Calculated properties

We ran HSE06@PBE on HfPtS4 (P2/m) (-0.75% biaxial strain in the (100) plane) and found that its computed smallest direct gap is 1.844 eV.
When TiIrO4 (Cmmm) is calculated with DFT-PBEsol, the lowest optical phonon at the zone centre (negative if imaginary) is -97.05 cm⁻¹.
When SbB2As3 (P-6m2) is calculated with PBE+D3(BJ) (remark: doubtful: the k-mesh, or the interpolation on it, may be too coarse), the mean distance to the nearest neighbour is 2.198 Å, the shortest distance from Sb to its first shell of neighbours is 2.618 Å and the longest distance from Sb to its first shell of neighbours is 2.618 Å.
We ran DFT-PBE on AgCu4As3S4 (Pm) (-1.5% biaxial strain in the (001) plane) and found that its volume is 20 Å³/atom.
We ran PET-OMat-S (machine-learned potential) on a free-standing 2D crystal of Bi2Sb2Te3Se3 (both in-plane lattice constants changed by +1.6%) and found that its energy relative to the unstrained cell is 3.090 meV/atom and its mean in-plane stress, positive in tension is 0.949 N/m.
We ran PET-MAD-S 1.6 (machine-learned potential) on Ni3Cu3Sn2 (Pm) (at a pressure of 6 GPa) and found that its volume is 13 Å³/atom.
When Mn2Fe3PdNi4 (P4mm) is calculated with DFT-PBE, the density of states within about 0.2 eV of the Fermi level is 0.782 states/eV per atom, the spin polarisation near the Fermi level is -50.88 % and the largest spin moment on one atom is 3.525 μB.
We ran DFT-PBEsol on In2PSb (R3m) (-0.8% (11-20) biaxial strain) and found that its strain normal to the (11-20) plane is 0.630 %.
When Ti2Ta (P3m1) is calculated with PET-MAD-S 1.6 (machine-learned potential), the formation energy is 0.1 eV/atom.
We ran SevenNet-0 (machine-learned potential) on TaNbO5 (P2/m) (-0.5% (100) biaxial strain) and found that its energy relative to the unstrained cell is 0.551 meV/atom and its mean in-plane stress, positive in tension is -1.388 GPa.
We ran DFT-PBEsol on pyrite-type TiO2 (Pa-3) and found that its density is 4.667 g/cm³, its mean distance to the nearest neighbour is 1.979 Å, its lattice constant a is 4.844 Å and its mean distance from the Ti site to its 6 nearest neighbours is 1.979 Å. When TiO2 (rutile, P42/mnm) is measured, the density is 4.26 g/cm³ (specific gravity).
When CdZnO2 (P3m1) (+1.5% (0001) biaxial strain) is calculated with DFT (r2SCAN), the energy relative to the unstrained cell is 2.597 meV/atom and the mean in-plane stress, positive in tension is 2.008 GPa.